alpha-MoO3, Au(Mo) center by DD-RSH-CAM (remark: spin-orbit coupling matters here, and is left out; less sure for a partly filled d or f shell) -> donor level (0/+1) above Ev 1.90 eV, donor level (0/+1) below Ec 2.75 eV, transition level (-3/0) above Ev 3.40 eV, transition level (-3/0) below Ec 1.26 eV
monoclinic HfO2, W(Hf)–V(O) center, on the 3-fold Hf-coordinated O site (mean O–Hf 2.08 Å), magnetic moment 2 μB in the +2 charge state and 1 μB in the +1 state, metastable configuration for charges +2 and +1 by DD-r2SCAN -> double donor level (+1/+2) above Ev 3.85 eV, double donor level (+1/+2) below Ec 2.73 eV
HfZrO4 (space group Cmmm), Be on Zr's site by hybrid DFT (HSE06) (remark: the host's gap may be too narrow) -> triple donor level (+2/+3) above Ev 0.80 eV, triple donor level (+2/+3) below Ec 4.56 eV, transition level (-2/+2) above Ev 1.25 eV, transition level (-2/+2) below Ec 4.11 eV
diamond cubic Si (space group Fd-3m), Ge(Si)–Zn(Si) center, total magnetization (μB): 2 for q = 0, 1 for q = -1 by hybrid DFT (HSE06) (remark: the spin is unsure) -> acceptor level (-1/0) above Ev 0.31 eV, acceptor level (-1/0) below Ec 0.83 eV
rhombohedral LaAlO3 (space group R-3c), Zr(La) center by DD-RSH-CAM (remark: less sure for a partly filled d or f shell; r2SCAN misplaces the host's 4f levels; the host's gap may be too wide; this method missed its lab check) -> donor level (0/+1) above Ev 5.06 eV, donor level (0/+1) below Ec 1.35 eV, acceptor level (-1/0) above Ev 6.15 eV, acceptor level (-1/0) below Ec 0.27 eV
α-quartz SiO2, B(Si)–N(O) center, most stable geometry for each charge state by DFT (r2SCAN) (remark: the spin is unsure; its two charges lie on unlike sites or axes; not checked against measurements) -> donor level (0/+1) above Ev 1.46 eV, ∂(ε(+1/0) − E_VBM)/∂P 80 meV/GPa, pressure coefficient of the (+1/0) transition level relative to the conduction band, as depth below the CBM 13 meV/GPa
ZrSiO4 (space group I41/amd), Li on Zr's site by r2SCAN with HSE06 band edges + a polaron self-interaction correction (remark: an unsure finite-size correction; a charge may not be stable; the host's gap may be too narrow; the carriers probably lie mostly on the host's atoms) -> triple acceptor level (-3/-2) above Ev 1.99 eV, triple acceptor level (-3/-2) below Ec 4.46 eV
tetragonal InAlP2 (space group P-4m2), Bi(P) center by hybrid DFT (HSE06) (remark: not converged with the cell's size; spin-orbit coupling matters here, and is left out) -> donor level (0/+1) above Ev 0.21 eV, donor level (0/+1) below Ec 2.06 eV
4H-SiC, F(C)–V(C) center, C h site and C k site, spin polarization 1 μB at q=+2, 0 μB at q=+1, metastable atomic arrangement at q=+2 by hybrid DFT (HSE06) (remark: it has rearranged away from the named sites) -> double donor level (+1/+2) above Ev 0.70 eV, double donor level (+1/+2) below Ec 2.44 eV
α-Ge, Tc(Ge) center, most stable geometry for each charge state by DFT (r2SCAN) (remark: one charge would lose its carrier to a band) -> acceptor level (-1/0) above Ev -0.07 eV, ∂(ε(0/-1) − E_VBM)/∂P -7 meV/GPa, pressure coefficient of the (0/-1) transition level relative to the conduction band, as depth below the CBM 53 meV/GPa
Zn_SnV_S defect pair in a free-standing 1T-SnS2 monolayer by rev-vdW-DF2 (remark: the same atoms are lower as another defect; one charge is never the lowest in HSE06 (negative U); an unsure charge correction; such values missed their lab check) -> double donor level (+1/+2) above Ev 0.12 eV, double donor level (+1/+2) below Ec 1.37 eV, (+2/+1) transition level referenced to vacuum -6.83 eV
monoclinic InGaZnO4 (space group P2/m), Li(Zn)–N(O) center, cation-ordered structure, O site coordinated by 2 Ga + 2 Zn, average distance 1.99 Å, total magnetic moment 1 μB for q = +3 and 2 μB for q = +2, metastable configuration for q = +2 by DFT (r2SCAN) (remark: one charge is never the lowest (negative U); this method missed its lab check) -> triple donor level (+2/+3) above Ev 1.43 eV, triple donor level (+2/+3) below Ec 0.36 eV
bixbyite Dy2O3, Cr(i) center by r2SCAN with HSE06 band edges (remark: a lower state may be missing; less sure for a partly filled d or f shell; a charge may not be stable; an unsure finite-size correction; the carriers may be the host's own; the host's gap may be too narrow) -> transition level (+4/+5) above Ev 0.05 eV, transition level (+4/+5) below Ec 5.41 eV
wurtzite AlN (space group P63mc), Mg on Al's site next to a vacancy of Al, net spin 3 μB at charge -1 and 2 μB at charge -2 by DFT (r2SCAN) (remark: the spin is unsure; the pair isn't bound at some charges; this method missed its lab check) -> double acceptor level (-2/-1) above Ev 1.81 eV, double acceptor level (-2/-1) below Ec 3.10 eV
monoclinic Ga2O3, Hf(Ga)–Li(Ga) center, most stable geometry for each charge state by HSEsol (remark: not checked against measurements) -> acceptor level (-1/0) above Ev 1.08 eV, ∂(ε(0/-1) − E_VBM)/∂P -1 meV/GPa, pressure coefficient of the (0/-1) transition level relative to the conduction band, as depth below the CBM 45 meV/GPa
zinc-blende CdTe (space group F-43m), Li(Cd) center by DD-RSH-CAM (remark: spin-orbit coupling matters here, and is left out; a charge may not be stable; this method missed its lab check) -> transition level (-1/+1) above Ev 0.08 eV, transition level (-1/+1) below Ec 1.88 eV